Simulation summary

[r2SCAN meta-GGA] NbNiAl [Imma, #74]: net spin moment = 0.00 μB/atom
[r2SCAN meta-GGA] Ca₄Ce₃NpN₈ [R3̄m, #166]: net spin moment = 0.00 μB/atom
[r2SCAN meta-GGA] Sc5Si3 [I4/mcm]: net spin moment = 0.14 μB/atom
[r2SCAN meta-GGA] AgFeS₂ [I4̄2d, #122]: net spin moment = 0.00 μB/atom
[r2SCAN meta-GGA] NiCr2Te4 [Fd-3m]: net spin moment = 0.71 μB/atom
[r2SCAN meta-GGA] LaFe₆Si₆ [P6/mmm, #191]: net spin moment = 0.00 μB/atom
[r2SCAN meta-GGA] ScMg₂Co₉ [R3̄m, #166]: net spin moment = 1.18 μB/atom
[r2SCAN+rVV10] RbTl₂PuI₆ [R3, #146]: net spin moment = 0.50 μB/atom
[r2SCAN+U] Na₄Mn₂(P₂O₇)F₆ [P2/c, #13]: net spin moment = 0.00 μB/atom
[r2SCAN+U] Bi₃CoO₇ [Ama2, #40]: net spin moment = 0.00 μB/atom
[r2SCAN+U] Ti17O24N6 [C2]: net spin moment = 0.00 μB/atom
[r2SCAN meta-GGA] Fe7Ge4 [Cmcm]: net spin moment = 1.14 μB/atom
[r2SCAN meta-GGA] FeNiAl₂ [Fm3̄m, #225]: net spin moment = 0.00 μB/atom
[r2SCAN+U] YMnF₇ [P2₁/c, #14]: net spin moment = 0.00 μB/atom
[r2SCAN+U] ZnCoTi(PO₄)₃ [R3c, #161]: net spin moment = 0.00 μB/atom
[r2SCAN meta-GGA] TlEuW2O8 [C2/c]: net spin moment = 0.50 μB/atom
[r2SCAN+rVV10] Cs₅PtO₂Se [P4/mmm, #123]: net spin moment = 0.00 μB/atom
[r2SCAN+U] V₅O₄(BO₃)₂ [P2₁2₁2, #18]: net spin moment = 0.00 μB/atom
[r2SCAN+U+rVV10] Tl6MnI8 [P-31m]: net spin moment = 0.33 μB/atom
[r2SCAN+U+rVV10] FrBiMnCl₆ [P312, #149]: net spin moment = 0.56 μB/atom
[r2SCAN meta-GGA] LiBa₂CoH₆ [P3̄m1, #164]: net spin moment = 0.00 μB/atom
[r2SCAN+rVV10] BaRhBiSb [P4/nmm, #129]: net spin moment = 0.08 μB/atom
[r2SCAN meta-GGA] Ag₆NbF₁₂ [R3̄, #148]: net spin moment = 0.05 μB/atom
[r2SCAN meta-GGA] Sr₂CaIrO₆ [I4/m, #87]: net spin moment = 0.00 μB/atom